DFT results

| crystal | case | functional | remark | result |
|---|---|---|---|---|
| amorphous Ta2O5 with 4.7 OH per nm² | tricarbonyl(trimethylenemethane)ruthenium adsorbed on a full inhibitor layer of butylphosphonic acid (bound by BuPO3H2 + OH* → PC4H10O3* + H2O; 4.7 per nm²), less one molecule per cell,, 1.27 nm² cell | transition-state theory on ωB97M-V//r2SCAN+rVV10 | not checked against measurements; one patch of a glass that a learned potential made; the reference layer relaxed to a lower form; the slab has a lower form; with estimated vibrations | Arrhenius E_a for molecular desorption at 250 °C 0.63 eV; log10 of the molecular desorption rate constant in s⁻¹ at 150 °C 10.1; log10 of the molecular desorption rate constant in s⁻¹ at 250 °C 11.5; log10 of the molecular desorption rate constant in s⁻¹ at 350 °C 12.5 |
| bare W(110) | MoCl5 adsorbed on a full inhibitor layer of 1,2-ethanedithiol (bound by ethanedithiol → C2H5S2* + ½ H2; 3.4 per nm²), 1.48 nm² cell, gas at 10 Pa | transition-state theory on optB88-vdW//r2SCAN+rVV10 | not checked against measurements; the adsorbed precursor is ionized, so this holds only at about one per cell; with estimated vibrations | log10 of the equilibrium site occupancy (fraction of sites) by the intact molecule at 400 °C, neglecting reactions 0.0 |
| dimerized Si(100)-(2×1) slab bearing one NH₂ per dimer along one side of the row and one H per dimer along the other | reaction [C4H9S]* + Ru(tmm)(CO)3 → [C4H9S]Ru(tmm)(CO)2* + CO (Ru(tmm)(CO)3 = tricarbonyl(trimethylenemethane)ruthenium) at a full inhibitor layer of butanethiol (bound by BuSH + NH2* → C4H9S* + NH3; 3.4 per nm²), 1.18 nm² cell | HSE06-D3(BJ)//r2SCAN+rVV10 | not checked against measurements | reaction energy to the adsorbed products, relative to the separated reactants 0.76 eV; overall reaction energy, separated reactants to separated products 0.77 eV |
| clean Ru(0001) | reaction RuO4 → RuO3* + O* at a full inhibitor layer of diethyl sulfide (bound by Et2S → C2H5S* + C2H5*; 2.5 per nm²), less one molecule per cell,, 1.57 nm² cell | rev-vdW-DF2//r2SCAN+rVV10 | not checked against measurements; the inhibitors move aside, over an unknown barrier | reaction energy to the adsorbed products, relative to the separated reactants -4.19 eV |
| amorphous SiO₂ with 4.1 OH per 100 Å² of surface | bis(ethylcyclopentadienyl)ruthenium adsorbed on a full inhibitor layer of (tert-butyl)(dimethylamino)dimethylsilane (bound by SiMe2(tBu)(NMe2) + H* → SiC6H15* + C2H7N; 2.1 per nm²), 1.45 nm² cell, gas at 10 Pa | transition-state theory on r2SCAN+rVV10 | not checked against measurements; one patch of a glass that a learned potential made; the slab has a lower form; with estimated vibrations | log10 of the equilibrium site occupancy (fraction of sites) by the intact molecule at 250 °C, neglecting reactions -7.4 |
| (0001) face of beta-Si₃N₄ with a mixed termination of 6.0 Cl and 6.0 NH per square nanometre | tetrakis(ethylmethylamido)hafnium adsorbed, 1.50 nm² cell, gas at 10 Pa | transition-state theory on r2SCAN+rVV10 | not checked against measurements | log10 of the equilibrium site occupancy (fraction of sites) by the intact molecule at 250 °C, neglecting reactions -9.2 |
| clean p(2×2)-reconstructed Si₀.₅Ge₀.₅(100) surface with asymmetric dimers | Si3H8 adsorbed, 1.22 nm² cell | HSE06-D3(BJ)//r2SCAN+rVV10 | not checked against measurements; one random arrangement of the alloy | ΔE_ads for the molecularly adsorbed state (negative = stable) -1.02 eV |
| amorphous HfO₂ with 6.7 OH per 100 Å² of surface | reaction O-H* + Mo(NMe2)4 → O-Mo(NMe2)3* + HNMe2 (Mo(NMe2)4 = tetrakis(dimethylamido)molybdenum), 1.19 nm² cell | HSE06-D3(BJ)//r2SCAN+rVV10 | r2SCAN+rVV10 missed its lab check on barriers; a spin crossing wasn't calculated; a structure isn't fully relaxed; its electronic state is in doubt; one patch of a glass that a learned potential made; the path was followed in a higher electronic state | transition-state energy relative to the adsorbed state 0.18 eV |